Simulation summary

PBEsol at r2SCAN's lattice run on wurtzite aluminium nitride, Si–Si complex (SiAl–SiAl), charge 0, C1 but nearly Cs symmetry, local vibrational mode: the 2nd highest of 2, mostly of atoms other than the defect's Si and Si, in a phonon gap (remark: its lab check passed, but had no case like this) finished: harmonic vibrational frequency = 597 cm^-1
ωB97X-D3(BJ) run on transition state of the gas-phase protolysis Ru(Me-amd)2(CO)2 + HI → Ru(Me-amd)I(CO)2 + HMe-amd, singlet path, step 2 of 2; HMe-amd: N,N'-dimethylacetamidine, Me-amd: N,N'-dimethylacetamidinate finished: length of the Ru–N bond that is cleaved in the reaction = 2.10 Å, Ru–N Mayer BO (bond cleaved in the reaction) = 0.64, length of the H–I bond that is cleaved in the reaction = 2.31 Å, H–I Mayer BO (bond cleaved in the reaction) = 0.32, Ru–I separation for the bond created by the reaction = 3.74 Å, MBO of the Ru–I bond that forms in the reaction = 0.14
r2SCAN molecular dynamics run on bare bixbyite In2O3(111), recoil ejection of In from the surface, kick along the outward normal to the In atom, which has 5 In-O bonds to the surface and lies 0.87 Å below the highest atom, 1.78 nm² cell at 0 K, one trajectory after a recoil of 15.89 eV finished: potential energy gain after 90.52 fs = 9.23 eV, potential energy gain after 108.52 fs = 9.94 eV, potential energy gain after 126.52 fs = 10.53 eV, potential energy gain after 147.52 fs = 11.06 eV, potential energy gain after 168.52 fs = 11.30 eV
r2SCAN+rVV10 run on hydroxylated m-HfO2(-111) with 2.3 terminal and 2.3 bridging OH groups per nm², band of the antisymmetric Hf-O stretch of O bonded to three Hf and Ru (mixed with the Hf-O stretch of O bonded to two Hf and Ru; the lower in wavenumber of 2 such; 2 modes per cell) at the reacting site after the step O-H* + RuCp2 → O-Ru(C5H5)* + CpH, 1.3 nm² cell (remark: such values missed their lab check in r2SCAN+rVV10; the product may have lower forms) finished: ω_harm (intensity-weighted mean) = 526 cm^-1, harmonic vibrational frequency upon H-to-D isotopic substitution = 514 cm^-1
r2SCAN+rVV10 run on bare Co(0001) facet, reaction SiH2Cl2 → SiH2Cl* + Cl* (dissociative adsorption), 0.84 nm² cell finished: zero-point vibrational energy (ZPVE) correction to the reaction energy of the product relative to the separated reactants = -0.07 eV
PBE0-D4//rev-vdW-DF2 run on solid C9H20BN (SMILES [BH3-][N+]12CCCCC1CCCC2), molecular crystal, space group Pnma, 4 formula units per primitive cell (remark: the same calculation in rev-vdW-DF2 missed its lab check on differences between like compounds) finished: sublimation energy at 0 K without ZPE = 84.4 kJ mol⁻¹, solid-to-gas enthalpy change at 298 K = 79.3 kJ mol⁻¹, static sublimation energy (D4 dispersion term only) = 75.8 kJ mol⁻¹
HSE06 run on C on Si's site near the interface of nitrided SiO2 on the polar faces of 4H-SiC, 3.9 Å into the 4H-SiC from interface 2, the C face, (000-1), of 4H-SiC against nitrided SiO2, at a site bonded to 4 C (remark: one site in one model; a metastable level; this method missed its lab check) finished: position of the -1/-2 charge transition level relative to the valence-band maximum of 4H-SiC = 3.02 eV, (-1/-2) level below E_C of 4H-SiC = 0.12 eV, E(-1/-2) − E_V, with E_V of amorphous SiO2 = 5.33 eV, CTL (-1/-2) depth below the a-SiO2 CBM = 2.14 eV
a mean-field microkinetic model on rev-vdW-DF2 (worse than guessing on published processes) run on thermally activated atomic layer deposition of Rh on rhodium (100) from (η⁵-C5H5)Rh(1,5-COD), O2 and H2 dosed in that order, doses: 10 Pa for 2 s then 100 Pa for 10 s then 100 Pa for 10 s, with 5 s purges, cod: 1,5-cyclooctadiene (remark: this model missed its lab check; the model has no sink for the precursor's carbon, so any that stays limits growth; saturation is unsure, as dense layers rebuild the surface; the precursor may go on decomposing, so the real window may end far lower; the film may be impure) finished: bottom of the ALD process temperature window, scan of 50–400 °C = 150 °C
r2SCAN+rVV10 run on Si in place of Hf at the 180° domain wall on (010) in polar orthorhombic (Pca21) HfO2, with the tetragonal pattern kept and the polar layers in register, at -2% biaxial strain across the polar axis, charge 0, defect at (0, 0, 0) of the non-polar parent's cell, one defect per 52 Å² of wall (remark: not checked against measurements; the wall slides freely from some places; the wall is held partway through a step, so it depends on the defects' spacing) finished: defect–domain-wall binding energy (positive = attractive) = 0.714 eV
r2SCAN+rVV10 run on LaCl3 surface with (10-10) orientation, top La atom (originally bonded to 8 Cl) carrying 3 OCH3 (the surface has 3 Cl fewer), 1.96 nm² cell (remark: a state may be metastable) finished: Bader charge q of the lanthanum atom = 2.18 e, total net charge on the ligands (Bader) = -2.10 e, outward displacement of the La atom = -0.10 Å, minimum La-surface bond length = 2.88 Å, no. of La-surface bonds left = 5
r2SCAN-D4/SMD//B3LYP-D4 run on the aqueous cleavage of the Si-O bond of Si(OH)3-OSi(OH)3 (a cluster model of SiO2) by H3PO4, 1 further explicit water, etchant at 1 mol/L, associative path (remark: this method missed its lab check) finished: Gibbs free energy of the reactant complex relative to the separated reactants at 25 °C = -13.0 kJ mol⁻¹, Gibbs free energy difference ΔG at 25 °C of transition state 1 (Si-O formation accompanied by H transfer) with respect to the sum of the isolated reactants = 54.0 kJ mol⁻¹, relative free energy ΔG of the adduct IM1 at 25 °C (separated reactants taken as zero) = 27.3 kJ mol⁻¹, Gibbs free energy change from the isolated reactants to the second transition state (involving 2 H transfers) at 25 °C = 62.5 kJ mol⁻¹, second-intermediate free energy referenced to the free reactants (adduct, 25 °C) = 52.4 kJ mol⁻¹, relative Gibbs energy of TS3 (Si-O scission, 25 °C, separated reactants = 0) = 60.7 kJ mol⁻¹
rev-vdW-DF2//r2SCAN+rVV10 run on initially bare (10-10)-oriented GaN after a surface uptake of 3.0 × 10¹⁴ HBr/cm², removal of one surface atom as GaBr3(g), 0.99 nm² cell (remark: not checked against measurements; an upper bound) finished: energy cost of removal at the easiest site found, with any ligands abstracted from the surface = 7.63 eV
optB88-vdW//rev-vdW-DF2 run on reaction Ru(cymene)(tmm)* → Ru(cyclo[C(CH(CH3)2)CHCHC(CH2)CHCH])(tmm)* + H* on Ru(0001) precovered with 7.5 NH per nm², 1.59 nm² cell, cymene: p-cymene, tmm: trimethylenemethane (remark: the same calculation in rev-vdW-DF2 missed its lab check on clean surfaces' barriers; the layer has a lower arrangement that the search missed; it binds differently on the clean surface) finished: E_TS(covered) − E_TS(clean), both relative to the gas phase = 1.17 eV
harmonic transition-state theory on optB88-vdW//rev-vdW-DF2 run on splitting of H2* into 2 H* on NiAl(110) terminated by both Al and Ni, with N(CH3)2 precoverage of 4.3 per nm², 0.94 nm² cell (remark: the same calculation in rev-vdW-DF2 missed its lab check on clean surfaces' barriers; the barrier may be far too high, as the path may not begin at the reactant's lowest pose; any barrier to entering the layer is left out) finished: log10 of the reactive sticking probability at 300 °C, assuming no blocking by the layer = -4.7
G0W0@r2SCAN + r2SCAN+rVV10 relaxation energies run on tetragonal AlGaSb2 (P-4m2), W interstitial (W_i), an ordered alloy (remark: a lower state may be missing; spin-orbit coupling matters here, and is left out; less sure for a partly filled d or f shell; not converged with the cell's size; not checked against measurements) finished: (0/+) CTL above the VBM = 0.56 eV
r²SCAN run on BP:Ge (F-43m, N_Ge = 6.7×10²⁰ cm⁻³, 1.56% of B sites), periodic array of neutral dopants, at the undoped r2SCAN lattice (remark: not checked against measurements) finished: direction-averaged linear strain of the lattice at zero stress = 0.301 %, doping-induced linear strain coefficient β (ε = βN) = 4.50 Å³, calculated bandgap variation arising from impurity-induced lattice strain alone = 0.012 eV
rev-vdW-DF2//r2SCAN+rVV10 run on chlorinated rutile TiO2(110), with 2.6 terminal Cl and 2.6 bridging Cl per nm², etch step *TiCl2 + *O + HF(g) + H2O(g) → *TiCl2-F + *O-H + H2O(g), where F is shared with Ti (HF splitting its H-F bond over TiCl2 and O, with H2O as the proton's relay), at a site where one Ti atom starts bonded to O at 1.83, O at 1.84, O at 1.96, O at 2.01, Cl at 2.47, Cl at 2.50 Å, 1.15 nm² cell (remark: not checked against measurements; a barrierless path may exist; a higher saddle may lie on the way; includes the strain of a crowded layer; other bonds change too; sensitive to the slab's thickness; the barrier may be largely the molecule's release from another site; the product isn't quite the equation's; the saddle covers only a later part of the step; the saddle covers only part of the step) finished: reverse activation barrier relative to the adsorbed products = 0.19 eV
r²SCAN run on cubic red copper oxide (Pn-3m), vanadium on the Cu site (remark: this charge state isn't settled) finished: r_min(V–O), charge state q = 0 = 1.96 Å, Δr(V) from the lattice site, q = 0 = 0.01 Å
HISS run on zinc-blende ZnS (F-43m), Cr on Zn's site, net spin 3 μB at charge +1 and 4 μB at charge 0 (remark: such values missed their lab check) finished: photoluminescence linewidth at 0 K for recombination of a conduction-band electron with the defect in charge state +1 = 0.29 eV
r2SCAN on HSE06 geometries run on BN (F-43m), C on N's site next to O on N's site, charge +1, spin 1/2, about C1 symmetry, nucleus: B with 1 C at 1.53 Å, 2 N at 1.53 to 1.54 Å and 1 O at 1.67 Å, 1.53 Å from the atom with the most spin (remark: in a test radical the isotropic part was over 25% off the all-electron value) finished: isotropic ¹¹B hyperfine coupling constant = -16.4 MHz, b(¹¹B) (A∥ = a + 2b) = 1.50 MHz
HSE06 run on theta-aluminum(III) oxide (C2/m), Al vacancy (VAl), on the Al site with 4 O neighbours at a mean 1.77 Å, net spin 2 μB at charge +1 and 3 μB at charge 0 (remark: the spin is unsure) finished: ΔQ (+1/0) = 5.86 amu^½ Å, peak atomic displacement for the +1/0 charge-state pair = 0.93 Å
PBEsol on rescaled r2SCAN geometries run on RuO2 (P42/mnm), interstitial F, most stable site, F taken from HF with release of H2 (remark: not checked against measurements; run without spin, though r2SCAN would give the crystal moments) finished: solution energy E_sol excluding zero-point energy = 4.53 eV, heat of solution with the ZPE correction calculated in r2SCAN = 4.49 eV
HSE06-D3(BJ)//r2SCAN+rVV10 run on (100) face of MgO with no preadsorbed species, etch step PF3(g) → F (on 2 Mg) + PF2 (on 2 Mg and 1 O), with the surface's Mg-O parted (PF3 breaking its P-F bond), 1.41 nm² cell (remark: the saddle covers only a later part of the step; the saddle may be that of another motion) finished: calculated electronic band gap of the thin slab in the transition structure, with surface states included = 4.81 eV
r2SCAN+rVV10//rev-vdW-DF2 run on the reaction CH2N(CH2)CH2* → CH2NCH2* + CH2* on Al/Cu-terminated η2-CuAl(001) (axes b < c < a) (remark: the same calculation in rev-vdW-DF2 missed its lab check; a much lower path may exist) finished: transition-state energy relative to the adsorbed reactant = 1.77 eV